Simulation summary

crystal; symmetry; case; theory; remark; result
cubic cobalt; Fm-3m; silicon impurity atom on the (111) facet, unreconstructed, with the B step (close-packed, with a triangular microfacet), on the vicinal (332) surface with terraces 11.3 Å wide, one Si per 7.3 Å of step, with Si as an adatom on the terrace, in an fcc hollow; DFT-PBEsol; -; local magnetic moment on Si 0.1 μ_B
α-cristobalite SiO2(101) with 4.9 Q³ silanols/nm²; -; "N atom (in F4H3N2W; bonded to H, N and W; donating an H bond to O) of the adsorbed product of the step O-WF5* + N2H4 → O-WF4(NHNH2)* + HF (earlier: WF6 binds at O-H and loses F as HF), coverage 0.61 per nm²"; r²SCAN+rVV10; the product may have lower forms; "length of the N–H bond 1.02 Å; nitrogen–nitrogen bond length 1.39 Å; length of the N–W bond 1.94 Å; H···O hydrogen-bond length (as donor) 2.09 Å; height above the topmost non-hydrogen atom of the adsorbate-free surface 1.7 Å"
reaction Ru(Me-amd)2(CO)2* → Ru(CH3NC(CH3)NCH2)(Me-amd)(CO)2* + H* on Ru(0001) precovered with 5.0 O per nm²; -; 1.59 nm² cell, Me-amd: N,N'-dimethylacetamidinate; harmonic transition-state theory on rev-vdW-DF2; "this method missed its lab check on clean surfaces' barriers; may be too fast, as any rise to the separated fragments isn't counted"; "200 °C forward rate constant, log10(k/s⁻¹) 9.0; 300 °C forward rate constant, log10(k/s⁻¹) 9.7; 400 °C forward rate constant, log10(k/s⁻¹) 10.2"
clean amorphous Al2O3 surface; -; "etch step (*Br)(*O)(*OH)2AlBr2 → the surface without it + AlBr3(g) (AlBr3 leaving; once the site has reacted with 3 HBr), at the Al that starts bonded to O at 1.86, O at 1.92, O at 1.96, Br at 2.42, Br at 2.60 and Br at 2.65 Å, whose 1.92 Å bond breaks, whose 1.86 Å bond breaks, whose 1.96 Å bond breaks, 1.11 nm² cell"; RPBE//r²SCAN+rVV10; "not checked against measurements; one patch of a glass that a learned potential made; the products lie above the transition state; the saddle covers only part of the step; the saddle may be that of another motion"; "Ea 0.40 eV; maximum energy increase from any state to any later state along the reaction path, counting desorption 0.94 eV"
cubic palladium; Fm-3m; He(i) diffusion; PBEsol on rescaled r²SCAN geometries; "not checked against measurements; run without spin, though r2SCAN would give the crystal moments"; "Em (3D diffusion, without ZPE) 0.11 eV; 3D diffusion barrier with r2SCAN zero-point correction 0.07 eV"
bare Ta(110) surface; -; "surface Ta atom (bonded to H and 10 Ta, and to As of the adsorbate; 0.1 Å above the adsorbate-free surface's top heavy atom; one of 2 alike) beside reacted AsH3 (split into As (on Ta) and 3 × H (on Ta)), coverage 0.81 per nm²"; r²SCAN+rVV10; other products may be lower; "length of the Ta–H bond 2.01 Å; shortest Ta–Ta bond length 2.78 Å; longest Ta–Ta bond length 3.54 Å; Ta–As bond length to the adsorbate 2.53 Å"
gaseous Os2(C5Me5)2H4; -; from the crystal with space group P2/c, 2 formula units per primitive cell; rev-vdW-DF2; -; "total dipole moment 1.84 D; mean bond length ⟨d(Os–C)⟩ 2.210 Å; average Os-Os separation across bridges 2.446 Å"
vapor-phase SiCl2 insertion into a bond of CuI producing Cu(SiCl2I); -; -; PW6B95-D3(BJ)//ωB97X-D3(BJ); the same calculation in ωB97M-V missed its lab check on transition metals' reaction enthalpies; enthalpy of reaction at 298 K -125.0 kJ/mol